r²SCAN+rVV10 run on GaN(10-10), with one F on each top Ga and one H on each top N, etch step *GaF + *NH + HF(g) → *GaF-F + *NH-H (HF splitting its H-F bond over GaF and NH), 0.99 nm² cell finished: pre-reaction highest occupied energy level of the slab with respect to vacuum = -8.09 eV, slab LUMO energy vs. vacuum before the reaction step = -5.20 eV, change Δp in the outward component of the cell's electric dipole moment from the starting surface to the activated complex = -0.08 e Å
PBEsol on HSE06 geometries run on zinc blende gallium phosphide in F-43m, No. 216, Ga monovacancy adjacent to interstitial H, charge 0, spin 1, about C3v symmetry, nucleus: P with 4 Ga at 2.36 to 2.37 Å, 3.9 Å from the atom with the most spin, mean of 3 alike (remark: the isotropic part lacks core polarization; in a test radical the isotropic part was over 25% off the all-electron value) finished: A_iso(³¹P) = 9.49 MHz, axial hyperfine parameter b of phosphorus-31 (with A∥ = a + 2b) = 6.49 MHz
r2SCAN run on Ru substituting for Co at the coincidence interface of B20 CoSi(001) with O-terminated α-quartz SiO2(0001), substituting on the most compressed Co site, one solute atom per 1.54 nm², matched at 8:7 surface cells, rotated by 0°, SiO2 strained by 2.9% and 1.8% (remark: not checked against measurements; an idealized interface, with no sites tried inside the SiO2; the partner has distorted; r2SCAN probably overstates its magnetism; the host has moments that may be an artifact; the interface was relaxed in a higher electronic state) finished: segregation energy E_seg (zero: solute substituting in bulk CoSi, negative: bound) = -0.36 eV
PBEsol on r²SCAN geometries run on adsorbate-free amorphous Al2O3, one impact of a neutral 50 eV Ar atom, perpendicular impact, aimed 0.79 Å laterally from an O atom lying 0.6 Å beneath the top and 0.88 Å from an Al atom 1.2 Å beneath the top, 0 K slab (remark: not checked against measurements; one trajectory, not a mean; a learned potential made the glass) finished: net energy change of the relaxed slab plus any departed species at rest, relative to the pristine slab and the free projectile = 1.31 eV
LDA run on a bilayer of ZrSSe (Se-Zr-S from the bottom) on ZrSe2 in AbC BaC stacking, sites lettered from the bottom, anions in capitals, strained to a common lattice (remark: not checked against measurements; rough, as the gap is nearly or fully closed) finished: absolute VBM position (referenced to the vacuum above) = -5.645 eV, E_CBM − E_vac (top side) = -5.509 eV
r²SCAN+rVV10 run on Al0.75Sc0.25N (wurtzite), Zn content 2.08% and Hf content 2.08% of cation sites, zero stress, single Al34Sc12HfZnN48 SQS, homogeneous polarization switching via the nonpolar h-BN-like phase (remark: not checked against measurements) finished: polarization reversal barrier = 113.7 meV per formula unit, energy of the polarization-reversed state with respect to the starting state, for a fixed dopant arrangement = 6.7 meV per formula unit, half of the polarisation reversal 2P_s along the c-axis = 115.6 μC/cm2
r²SCAN molecular dynamics run on AlSb (aluminum antimonide) in F-43m, No. 216, PKA on the Al sublattice, primary knock-on atom with 4 bonds to Sb, given 11.9 eV of kinetic energy roughly 3° from [110], 38° from head-on with a bonded neighbor, aimed 0.2 Å wide of the Al atom 4.4 Å ahead, one 144-atom simulation at 0 K finished: ΔE_pot at 36.68 fs (relative to the pristine crystal) = 4.01 eV, ΔE_pot at 54.65 fs (relative to the pristine crystal) = 6.50 eV, ΔE_pot at 82.2 fs (relative to the pristine crystal) = 6.56 eV, ΔE_pot at 123.82 fs (relative to the pristine crystal) = 8.52 eV, ΔE_pot at 182.05 fs (relative to the pristine crystal) = 9.54 eV, ΔE_pot at 269.7 fs (relative to the pristine crystal) = 8.03 eV
r²SCAN on r²SCAN+rVV10 geometries run on freestanding (111) membrane of 5 cation layers taken from the rhombohedral R3 polymorph of HfO2, indexed on a 5.1 × 5.1 × 5.1 Å cell, with 2 × (O replaced by 2 F) on each face per 44 Å² cell, faces named by its polarization as cut (remark: not checked against measurements) finished: energy of the parent bulk crystal relative to the bulk monoclinic (P21/c) phase = 203.7 meV per cation
r²SCAN+rVV10 run on MFM capacitor at V = 0 (film: Pca21 HfO2 (111), both electrodes: Ru (0001)), 6 cation planes thick, hcp Ru strained to fit the film, abrupt single-domain model, polarization counted from cubic fluorite, with 1/2 O added and 1/2 H added for each outermost cation at its top interface, polarized away from the top interface (remark: not checked against measurements) finished: out-of-plane electric field Ez inside the film (negative if antiparallel to P) = -1.4 MV/cm
r²SCAN+rVV10 run on amorphous InGaZnO4, reaction Ga-O + NH3 → Ga-NH2 + H-O of one molecule with one Ga-O bond, at one 1.85 Å bond picked for a low product, with the attacked Ga bonded to 5 O, and the leaving O to 1 Ga and 2 In at angles of 97° and 150° to the bond, at the transition state (remark: a learned potential made the glass; other bonds change too; the attacked bond doesn't fully break) finished: imaginary frequency ν‡ with the rest of the glass network frozen = 1334 cm^-1, Ga–O distance (attacked atom to leaving atom) = 1.94 Å, Ga···N separation of the attacked centre and the guest molecule's N = 2.05 Å, distance between the N of the molecule and the transferred H = 1.31 Å, distance between the leaving O and the transferred H = 1.27 Å
r²SCAN with HSE06 band edges + a polaron self-interaction correction run on cubic zinc sulfide, Zn-site Au (remark: spin-orbit coupling matters here, and is left out; less sure for a partly filled d or f shell; the host's gap may be too narrow; this method missed its lab check) finished: charge-state transition level (0/−1) referenced to the VBM = 1.30 eV, charge-state transition level (0/−1) under the CBM = 2.08 eV; vs experiment: ZnS (phase not stated): defect level above the valence band = 1.22 eV (for Au, singly charged activator (acceptor), optical), defect level above the valence band = 1200 meV, or 1.2 eV (for Au, acceptor)
G0W0@ωB97X-D3(BJ)//ωB97X-D3(BJ) run on gaseous WOCl4, name: tetrachlorooxotungsten (remark: not checked against measurements) finished: electron binding energy of occupied level 13, numbered downward from the highest with degenerate levels taken together = 30.0 eV